* monoclinic ZrO2 (space group P21/c), C on O's site next to Ca on Zr's site, charge -2, on the O site with 3 Zr at 2.05 to 2.16 Å, atom: Ca with 6 O at 2.20 to 2.38 Å, part of the defect: PBEsol ΔSCF on r²SCAN geometries (remark: such values missed their lab check, which had only other elements) Ca 2p XPS chemical shift vs. Ca on the Zr site (q = -2) 0.25 eV